Simulation summary

am-InGaZnO4, O atom (of a hydroxyl; neighbours Ga at 1.86 Å (which has 4 O), Zn at 2.04 Å (4 O), Zn at 2.48 Å (5 O); H at 0.985 Å; 0.99 Å from the defect) at interstitial H (charge +1; as a hydroxyl; nearest metals Zn at 2.3 Å, Ga at 2.5 Å, Zn at 2.6 Å, Ga at 2.7 Å and Zn at 3.4 Å), 1 eV line broadening, absolute energy scale set by the measured peak of ZnO
functional: r²SCAN with half a core hole
remark: such values missed their lab check; a learned potential made the glass
oxygen K-edge XAS onset (0.25 Mb cross-section threshold): 534.17 eV
centroid energy of the O K-edge absorption spectrum between 528 and 548 eV: 540.51 eV
O K-edge NEXAFS peak position (1st of 2): 535.9 eV
O K-edge absorption peak energy (2nd of 2 peaks): 539.6 eV